Calculated properties

Crystal, Symmetry, System, Theory, Remark, Result
Zr₄NbAu₃, "P4/mmm, No. 123", "Pd at the Au position (8-fold site), sublattice concentration 1/12", HSE, -, substitutional energy -0.24 eV
BaInAs, "Pnma, No. 62", -, HSE, -, calculated energy gap 0.00 eV
Co₂Pt (100), "C2/m, No. 12", d_slab = 7.7 Å, EAM (force field), -, surface energy σ 2.78 J m⁻²
Ru₃Pt₅Al₈, "Pm3̄m, No. 221", -, GGA-PBEsol, -, bulk elastic modulus 214 GPa
Pb₂SnS₂Se, "P3̄m1, No. 164", -, r²SCAN, -, calculated maximum bandgap in the neighbourhood of the Fermi energy 0.262 eV; calculated energy separation between the highest filled and lowest empty states 0.262 eV
CsCu₅Se₃ (100), "Pmma, No. 51", d_slab = 9.9 Å, HSE, -, electron affinity χ 3.51 eV
Zr₂InN, "P6₃/mmc, No. 194", "Sc at the Zr position, sublattice concentration 1/16", MS-PBEl, -, "near-Fermi-level density of states (DOS, window half-width ≈ 0.4 eV) 0.383 states/eV per atom"
Cr₂Pt₆B (111), "Fm3̄m, No. 225", d_slab = 13.8 Å, r²SCAN, -, vacuum work function 5.50 eV
W₂AlGe₃, "Amm2, No. 38", -, HSE, -, "near-Fermi-level density of states (DOS, window half-width ≈ 0.4 eV) 0.276 states/eV per atom"
K₂BeGeCl₆, "R3, No. 146", -, HSE, doubtful: it relaxed to a cell whose proportions differ from the given one's by over 8%, volume per atom 32.9 Å^3/atom
Sc₂CoAl₃ (101̄0), "P6₃/mmc, No. 194", d_slab = 4.5 Å, GGA-PBEsol, -, surface energy σ 1.59 J m⁻²
SrMg6In2, P4/mmm, -, MACE-MPA-0 (machine-learned potential), -, C44 22.82 GPa; highest phonon frequency at q = 0 for the cell used in the calculation 219.1 cm^-1; Poisson's ratio (Voigt–Reuss–Hill average) 0.312; longitudinal sound velocity vl (polycrystalline) 4.033 km s⁻¹; polycrystalline shear wave velocity 2.108 km s⁻¹; elastic Debye temperature θD 237.0 K
Cd5HgSSe5, R3, "Al substituting for Cd (site 2 of 3), 1 in 10", rev-vdW-DF2, -, calculated energy separation between the highest filled and lowest empty states 0.000 eV
Ba₄SnP (101), "P4/mmm, No. 123", d_slab = 4.6 Å, HSE, -, calculated energy gap 0.00 eV
Ti₃Ta₂Ru₄Co, "P4mm, No. 99", -, GGA-PBEsol, -, calculated energy gap 0.00 eV
BaSrGe₂, "Pmc2₁, No. 26", -, GGA-PBEsol, -, bulk elastic modulus 39 GPa